First-principles data

With DFT-HSE06, we obtain for Zr on La's site next to interstitial O in hexagonal La2O3 (P-3m1) (charge 0, spin 1/2, about Cs symmetry, nucleus: La with 8 O at 2.38 to 2.98 Å, 2.98 Å from the atom with the most spin, mean of 2 alike) (remark: this charge is never the stable one; the isotropic part lacks core polarization) a principal ¹³⁹La hyperfine coupling of smallest magnitude of -16.6 MHz, a lanthanum-139 principal hyperfine constant A_2 (second largest in magnitude) of -17.4 MHz and a largest-magnitude principal value of the ¹³⁹La hyperfine tensor of -20.9 MHz.
With DFT-HSE06, we obtain for a complex of a lanthanum-on-hafnium substitution and a lanthanum-on-hafnium substitution in monoclinic hafnium(IV) oxide (charge -1, spin 1/2, about C1 symmetry, nucleus: La with 7 O at 2.24 to 2.44 Å, part of the defect, 4.36 Å from the atom with the most spin) (remark: this charge is never the stable one; the isotropic part lacks core polarization) a principal ¹³⁹La hyperfine coupling of smallest magnitude of 5.69 MHz, a lanthanum-139 principal hyperfine constant A_2 (second largest in magnitude) of 5.77 MHz and a largest-magnitude principal value of the ¹³⁹La hyperfine tensor of 14.6 MHz.
Calculations on a complex of a lanthanum-on-zirconium substitution and a tantalum-on-hafnium substitution in ordered Hf0.5Zr0.5O2 (Pc) (polar orthorhombic phase, Hf and Zr in alternate (001) planes, charge -1, spin 1/2, about C1 symmetry, nucleus: La with 8 O at 2.25 to 2.93 Å, part of the defect, 3.74 Å from the atom with the most spin) with DFT-HSE06 (remark: hardly checked against measurements for such a metal; the isotropic part lacks core polarization) yield a principal ¹³⁹La hyperfine coupling of smallest magnitude of 0.54 MHz, a lanthanum-139 principal hyperfine constant A_2 (second largest in magnitude) of -0.55 MHz and a largest-magnitude principal value of the ¹³⁹La hyperfine tensor of -0.93 MHz.